We ran PBEsol on CoMnCr4Se8 in F-43m (remark: not the ground state) and found that its lowest zone-centre optic mode frequency (negative when imaginary) is 79.15 cm^-1.